DFT results

formula  symmetry  case  lab value  theory  work function [eV]
MgRhCuSn  F-43m  (110) surface, 4.4 Å film  -  BEEF-vdW  3.90
CoAg2Al2  R3m  (11-20) surface, 4.2 Å film  -  HSE06  4.38
(100) orthorhombic Co3W surface  Pmmn  film thickness 8.1 Å  -  PBEsol  5.17
Ba2Cu3O5  Immm  (010) surface, 3.9 Å film  -  r²SCAN+rVV10  2.93
PbTe  P63/mmc  (11-20) surface, 6.7 Å film  PbTe (cubic, Fm-3m): work function 5 eV (298 K)  PBEsol  4.43
(110) tetragonal Ag5ScY4 surface  P4/mmm  film thickness 5.0 Å  -  HSE03  3.24
(110) tetragonal Co3Ti2Y surface  P4/mmm  film thickness 8.4 Å  -  r²SCAN+rVV10  3.78
(10-10) hexagonal NaGeSb surface  P63mc  film thickness 10.4 Å  -  LDA  3.66